First-principles data

With r²SCANh, we obtain for SrGa2O3Cl2 in P-3 a computed band gap of 3.9 eV. With DFT (r2SCAN), we obtain for Th2TcCo3 in C2/m a volume of 17 Å^3/atom. With DFT (r2SCAN), we obtain for K2MgSiO4 in C2221 a volume of 15 Å^3/atom. With PBEsol+DMFT at 600 K with a fixed double counting, we obtain for YCoSn in Pnma (double counting: fixed, bands: pbesol, kelvin: 600) a proportion of states on the magnetic ions at the poorer edge of the DMFT band gap, defined as 0 if the gap is absent or set by a broad band of 0.00 %.